DFT results

Within ωB97M-V//r2SCAN+rVV10, the reaction Mo(cht)(CO)3 → Mo(cht)(CO)2* + CO (Mo(cht)(CO)3 = tricarbonyl(cycloheptatriene)molybdenum) at a full inhibitor layer of bis(dimethylamino)dimethylsilane (bound by SiMe2(NMe2)2 + H* → SiC4H12N* + C2H7N; 2.1 per nm²), less one molecule per cell, on a-SiO2 (4.1 OH/nm²) (1.45 nm² cell) (remark: not checked against measurements; a lower path may exist; an unconfirmed saddle; one patch of a glass that a learned potential made; the reference layer relaxed to a lower form; the slab has a lower form) is found to have an energy of the transition state with respect to the separated reactants of 0.62 eV, an activation energy E_a referenced to the adsorbed state of 1.51 eV and a transition-state destabilization by the inhibitor (positive if raised), inhibited minus uninhibited surface at their respective best sites of 0.27 eV.